Calculated properties

crystal, space group, system, theory, remark, result
Ag6Al intermetallic, R-3, "neutral silver-site vacancy (V_Ag), 28-atom cell", HISS, -, electronic DOS in a window of about ±0.4 eV centered on the Fermi energy 0.239 states/eV per atom
Mn6Fe5Ge, Cmmm, -, GGA-PBEsol, -, average volume per atom 10.9 A^3/atom
cobalt technetium chloride (CoTcCl6), P-31m, "neutral chlorine-site vacancy (V_Cl), 24-atom cell", r2SCAN+rVV10, -, mean radial shift ⟨Δr⟩ of the defect's first neighbours (negative if inward) 0.235 angstrom; maximum host-atom displacement Δr_max 0.308 angstrom
Sc2Cu2Zn3 intermetallic, C2/m, -, r2SCAN+D3(BJ), -, electronic DOS in a window of about ±0.2 eV centered on the Fermi energy 0.526 states/eV per atom
calcium manganese chloride (CaMnCl4), P2/m, "two-dimensional structure, 1 layer", r2SCAN meta-GGA, -, electron affinity (EA) 3.66 eV
KGeVCl6, P312, "(11-20) slab, 13.0 Å film", r2SCAN meta-GGA, -, net magnetic moment μ 0.22 Bohr magnetons per atom
Na2Fe2OSe2, I4/mmm, "(100) slab, 10.0 Å film", HSE06 hybrid DFT, -, theoretical band-gap energy 0.00 eV
MgZn2S3, Cm, "In substituting for Zn, 1 in 10", GGA-PBEsol, doubtful: it relaxed to a cell whose proportions differ from the given one's by over 8%, substitution energy 1.75 eV
RuBi2 intermetallic, Pnnm, -, optB88-vdW, -, electronic DOS in a window of about ±0.4 eV centered on the Fermi energy 0.476 states/eV per atom
MgZn2HgSTe3, Pm, -, r2SCAN meta-GGA, -, hole effective mass (harmonic mean over directions) 0.261 mₑ
ordered Sc2Te0.5Se0.5, P21/m, -, HSE06 hybrid DFT, -, electronic DOS in a window of about ±0.4 eV centered on the Fermi energy 0.762 states/eV per atom
barium copper phosphide (BaCu8P4), P-1, "gold at the copper position (Au_Cu) (11-fold site), 1 in 16", optPBE-vdW, doubtful: it includes the strain energy of another functional's geometry, substitution energy 0.51 eV
lead titanium tin oxide (PbTi2SnO6), Amm2, -, N12, -, theoretical max. energy gap near E_F 1.174 eV; theoretical occupied-unoccupied gap 1.174 eV
Pt3In8Ga, Pm-3m, -, MS-PBEl, doubtful: it includes the strain energy of another functional's geometry, formation enthalpy -0.40 eV/atom
HfTe, P4/nmm, "Bi substituting for Hf, 1 in 16", r2SCAN+D3(BJ), -, substitution energy 2.08 eV
VNb2TaO8, Imm2, -, HSE06 hybrid DFT, not the ground state, net magnetic moment μ 0.33 Bohr magnetons per atom